DFT results

Q: What does r²SCAN give for a Si vacancy with added 4 H near the interface of SiO2 on the polar faces of 4H-SiC (3.2 Å into the 4H-SiC from interface 1, the Si face, (0001), of 4H-SiC against SiO2) (remark: one site in one model; not checked against measurements)?
A: The binding energy (positive if bound) relative to 4 separate atoms of interstitial H 7.0 Å into the 4H-SiC (Fermi level at mid-gap of 4H-SiC) is 15.58 eV and the binding energy (positive if bound) relative to 4 separate atoms of interstitial H 7.0 Å into the 4H-SiC (Fermi level at the CBM of 4H-SiC) is 8.71 eV.